First-principles data

formula; case; theory; D(E) averaged from about 0.4 eV below to about 0.4 eV above E_F [states/eV per atom]
D022 InPd₃; silver-for-palladium substitution (site 1 of 2), 1 in 24; r2SCAN+rVV10; 0.419